DFT results

We ran DFT-r2SCAN on HfO2: monoclinic HfO2 with 1 Si added, and 1 Hf and 2 O removed, in charge state +2, structure a23e24 and found that its energy change from the start is -0.20 eV. When Si: silicon with 1 C, 1 O, 1 Si and 1 H added, structure faf63c is calculated with PBEsol, the energy change from the start is -3.23 eV. We ran PBEsol on Ru: the Ru(0001) surface with 1 Cl, 1 O and 2 H added, structure 76ab0a and found that its energy change from the start is -0.16 eV. When MoS2: monolayer MoS2 with 1 C and 1 H added, and 3 S removed, structure a380be is calculated with PBEsol, the energy change from the start is 0.87 eV. We ran DFT-r2SCAN on SiC: 4H-SiC with 3 C and 1 H added, and 1 Si removed, in charge state +1, structure 8e99a0 and found that its energy change from the start is -11.61 eV. When WS2: monolayer WS2 with 4 O added and 1 S removed, structure 87910e is calculated with DFT-r2SCAN, the energy change from the start is -5.79 eV. When AlN: AlN with 1 O and 2 Si added, and 2 Al removed, in charge state −2, structure ea95c9 is calculated with PBEsol, the energy change from the start is 0.64 eV. When Al2O3: α-Al2O3 with 1 Cl and 1 N added, and 3 O removed, structure 4f1c10 is calculated with PBEsol, the energy change from the start is -0.07 eV.